1. ordered Ga0.5Al0.5Sb in P-4m2, O_i center, an ordered alloy: DD-RSH-CAM distance between O and its nearest neighbor Al in the 0 charge state 1.69 angstrom, distance between O and its nearest neighbor Al in the -2 charge state 1.78 angstrom